Calculations on orthorhombic InGa3NAs3 (Pmm2, #25) with GGA-PBE yield a density ρ of 5.423 g/cm^3, an average nearest-neighbor distance of 2.258 angstrom, an a of 3.960 angstrom, a cell parameter along the b axis of 7.856 angstrom, a lattice constant c of 5.540 angstrom and a mean distance between the nitrogen site and the 4 closest atoms of 2.151 angstrom.
Calculations on YLaSi2O7 (C2) with GGA-PBEsol yield a density ρ of 4.385 g/cm^3, an average nearest-neighbor distance of 1.756 angstrom, an a of 7.069 angstrom, a cell parameter along the b axis of 9.133 angstrom, a lattice constant c of 4.730 angstrom and an interaxial angle β in the conventional cell of 100.9 degrees.